Calculated properties

WMoCuAl5 in Cmmm, neutral Mo-on-W antisite, under +1.5% of biaxial strain in the (110) plane (on the ordered crystal's own axes), 32-atom cell by rev-vdW-DF2 → density of states N(E) averaged over approximately EF ± 0.4 eV 0.193 states/eV per atom
SnSi3H, two-dimensional (2D) nanosheet by DFT (r2SCAN) → electron affinity χ 3.68 eV
Mg2Cd2ZnS3Se2 in P1 by DFT (r2SCAN) → conduction-band effective mass 0.20 mₑ
Pd2Pt4Ge3 in Amm2 by MS2 (remark: doubtful: it includes the strain energy of another functional's geometry) → mixing energy relative to Pd2Ge and Pt2Ge in the P-62m structure 3.922 meV per atom
MoSi2-type AlAu2 in No. 139, (001) surface plane, 4.4 Å thick by DFT-PBEsol → density of states N(E) averaged over approximately EF ± 0.2 eV 0.432 states/eV per atom
InGa3O6 in Cm, N substituting for O (site 1 of 6), 5.56% N by DFT-PBE → net spin magnetisation per cell 1 μ_B, largest atomic spin magnetic moment 0.298 μ_B
Ni4Pd in No. 166 by MEAM (force field) (remark: without LO-TO splitting) → highest-frequency Γ mode without LO–TO splitting 293 1/cm
Sc2Y2Si3 in No. 187, neutral interstitial silicon, 28-site supercell by DFT (LDA) → density of states N(E) averaged over approximately EF ± 0.4 eV 0.618 states/eV per atom